First-principles data

We ran r2SCAN on HSE06 geometries on the vacancy–scandium complex (V_O–Sc_Hf) in m-HfO2 (charge +2, spin 1/2, on the O site with 3 Hf at a mean 2.08 Å, about C1 symmetry, nucleus: O with 1 Sc at 2.17 Å and 2 Hf at 2.19 to 2.31 Å, with the most spin) and found that its eQV_zz/h at the ¹⁷O nucleus is -11.1 MHz and its net unpaired spin inside the atomic Voronoi polyhedron is 0.669 electrons.
When the lanthanum–carbon complex (La_Al–C_Al) in alpha-Al2O3 (space group R-3c, No. 167) (charge +2, spin 1/2, about C1 symmetry, nucleus: O with 3 Al at 1.79 to 1.98 Å, 2.08 Å from the atom with the most spin) is calculated with PBEsol on HSE06 geometries (remark: the sign means little, as η is near 1), the eQV_zz/h at the ¹⁷O nucleus is 6.25 MHz.